Simulation summary

Compound	Symmetry	Case	Theory	Result
In2Pt3Sb	Cmcm, orthorhombic	-	r2SCAN+rVV10	cell volume per atom 20.1 Å³/atom
ScW2C3	P63/mmc	(20-21) surface	r²SCAN	γ_surf 2.98 J/m²